Computed values

According to HSE, the (010) facet of Y7Pd2Se2 in Imm2, orthorhombic (15.2 Å thick film) has a computed bandgap of 0.00 eV.
At the SOGGA level, a Hf-on-Mg substitution in chalcopyrite magnesium silicon diphosphide (1 out of 10) (remark: doubtful: the moment doesn't fit the electron count, so bands are partly filled on this k-mesh) shows a cell spin magnetic moment of 1.335 μ_B and a maximum atom-resolved spin moment of 0.500 μ_B.